DFT results

At the r2SCAN+D4 level, the BiSbO$_6$H$_2$ (001) surface (P1) shows a surface formation energy of 0.35 J/m^2.
According to r2SCAN+rVV10, the gallium sesquitelluride (010) surface (C222$_1$) has a surface formation energy of 0.46 J/m^2.
According to r2SCAN+rVV10, the Hg$_3$Ba$_5$O (001) surface (P4/nmm) has a surface formation energy of 0.35 J/m^2.
According to r2SCAN+U+rVV10, the Co$_2$NaO$_4$ (001) surface (P2$_1$/m) (remark: may be polar) has a surface formation energy of 1.36 J/m^2.
According to r2SCAN+rVV10, the WNb$_5$Te$_4$ (010) surface (Cmmm) has a surface formation energy of 0.25 J/m^2.
According to r2SCAN+rVV10, the PbPtLi (111) surface (F$\bar{4}$3m) has a surface formation energy of 0.80 J/m^2.
At the r²SCAN level, the Ti$_4$Ge$_3$Sb$_5$ (001) surface (P$\bar{4}$2m) shows a surface formation energy of 0.89 J/m^2.
According to r2SCAN+rVV10, the In$_3$Tl$_2$LiF$_{12}$ (10$\bar{2}$) surface (P2$_1$/c) (another cut) has a surface formation energy of 0.45 J/m^2.
According to r²SCAN, the IrAl$_5$Bi$_6$Te$_6$O$_{36}$ (10$\bar{1}$2) surface (P321) has a surface formation energy of 0.98 J/m^2.
According to r2SCAN+U, the (221) surface of NiSO4 (Cmcm) has a surface formation energy of 0.83 J/m^2.
At the r²SCAN level, the Ni$_{25}$Si$_9$ (20$\bar{2}$1) surface (P$\bar{3}$) (no spin) shows a surface formation energy of 2.32 J/m^2.
According to r²SCAN, the (01-12) surface of YAl2Ge2 (P-3m1) has a surface formation energy of 0.72 J/m^2.
According to r²SCAN, the BiAg$_2$Cl$_2$F$_3$ (10$\bar{1}$) surface (P$\bar{1}$) (remark: perhaps lowered by a distortion) has a surface formation energy of 0.20 J/m^2.
According to r²SCAN, the Al$_7$In$_5$S$_{18}$ (1$\bar{2}$0) surface (P1) has a surface formation energy of 0.52 J/m^2.
At the r²SCAN level, the lanthanum oxytelluride (103) surface (I4/mmm) shows a surface formation energy of 0.68 J/m^2.
At the r²SCAN level, the Bi$_2$BaS$_4$ (111) surface (Pnma) shows a surface formation energy of 0.46 J/m^2.
At the r2SCAN+rVV10 level, the Ga$_4$InRh$_4$Li (121) surface (P4/m) shows a surface formation energy of 1.54 J/m^2.
According to r²SCAN, the (011) surface of FeCoSi2 (P21) has a surface formation energy of 2.18 J/m^2.
At the r²SCAN level, the (010) surface of Ag2ScAlHf2Se8 (P2221) shows a surface formation energy of 0.47 J/m^2.
According to r²SCAN, the (001) surface of Ti10O19 (P-1) has a surface formation energy of 1.23 J/m^2.
According to r²SCAN, the (20-25) surface of Hf2TaW3 (R-3m) has a surface formation energy of 3.21 J/m^2.
According to r²SCAN, the (131) surface of BeAl2SiO6 (Cmce) has a surface formation energy of 1.65 J/m^2.
According to r²SCAN, the RuNi$_2$Ta (010) surface (Ama2) (no spin) has a surface formation energy of 2.57 J/m^2.
At the r²SCAN level, the ordered Hg$_{0.5}$Cd$_{1.5}$Ta$_2$O$_7$ (40$\bar{1}$) surface (C2/m) shows a surface formation energy of 1.12 J/m^2.